DFT results

* gas-phase ion-pair formation e⁻ + Pt(acac) → Pt⁺ + acac⁻ + e⁻, acac: acetylacetonato: r²SCAN-D4//ωB97X-D3(BJ) (remark: not checked against measurements; includes a large, rough spin-orbit shift) 0 K thermochemical limit for the reaction 9.59 eV
* reaction CHCl2Br(g) + e⁻ → CHClBr(g) + Cl⁻(g): CCSD(T)//ωB97X-D3(BJ) (remark: not checked against measurements) 0 K thermochemical limit for the reaction -0.38 eV
* dipolar dissociation (DD) channel e⁻ + NH2 → H⁻ + [NH]⁺ + e⁻ (gas phase): r²SCAN-D4//ωB97X-D3(BJ) (remark: not checked against measurements; a ground state's spin is unsure) 0 K thermochemical limit for the reaction 16.91 eV
* CoH⁺ + Cl + 2e⁻ channel in electron ionization of gaseous CoHCl: PBE0-D3(BJ)//ωB97X-D3(BJ) (remark: not checked against measurements) 0 K thermochemical limit for the reaction 11.99 eV